First-principles data

CoNi2 in P63/mmc was studied in r2SCAN, where its formation enthalpy equals 0.0 eV atom⁻¹.

Within r2SCAN, the (100) surface of Rb8WMo8Sb6TeO48 in C2 is found to have a surface energy γ of 0.7 J/m².

CsKNaBP2 in #129 was studied in r2SCAN, where its atomic volume equals 31 Å³/atom.

Within r2SCAN, BiIrO4 in P21/c is found to have a ρ_calc of 10.20 g/cm³, an energy relative to competing phases of 28 meV/atom, a cohesive energy per atom of 4.48 eV atom⁻¹ and a DOS at E_F of 0.44 per eV per atom.

Within r2SCAN, without spin-orbit coupling, over all directions, Li2ZnS2 in #137 is found to have a CBM effective mass of 0.29 m₀.

Pd5Ga2Ge in #55 was studied in r2SCAN, where its formation enthalpy equals -0.6 eV atom⁻¹.

CaMgS2 in #156 was studied in r2SCAN+rVV10, where its minimum energy separation to the next conduction band for states near the CBM equals 1.62 eV, its minimum directional electron effective mass equals 0.39 m₀, its largest principal value of the conduction-band effective mass tensor equals 1.10 m₀, its energy of the lowest opposite-spin conduction state above the conduction band minimum equals 0.00 eV, its energy separation to the next conduction band at the CBM equals 1.71 eV and its smallest energy separation to the next band among states near the valence band maximum equals 0.00 eV.

Within r2SCAN, an ErPt2Al3(21-31) slab in #191 is found to have a surface energy γ of 1.6 J/m².

a NaTiSiSb(001) slab in #129 was studied in r2SCAN+rVV10, where its workfunction equals 2.8 eV.

Within HSE06, Na2Ca3(O2)4 in C2/c is found to have a net magnetic moment μ of 0.0 μ_B/atom.

Measurements on As4O6 (Fd-3m) find a density of 3.865 g/cm³ (arsenolite, X-ray density) and a cohesive energy of 4.1007 eV per atom (arsenolite, 0 K). Within r2SCAN, arsenolite (As4O6) in Fd-3m is found to have a ρ_calc of 3.72 g/cm³ and a cohesive energy per atom of 4.11 eV atom⁻¹.

Within r2SCAN, Ga18Al17Ge2As35 in #1 is found to have a net magnetic moment μ of 0.0 μ_B/atom.

Within r2SCAN, Pb3Al4O9 in #35 is found to have a stabilisation energy of the self-trapped hole relative to the delocalised hole of 0.54 eV and a depth of the in-gap state of the self-trapped hole of 1.46 eV.

a LiCa2IBr2ClF(101) slab in #11 was studied in r2SCAN+rVV10, where its ionization energy equals 6.4 eV.

Li10PbHg5Sn4Te20 in #82 was studied in HSE06, where its calculated E_gap equals 1.0 eV.

NaGdHg30Se8S24 in #8 was studied in HSE06, where its calculated E_gap equals 0.7 eV.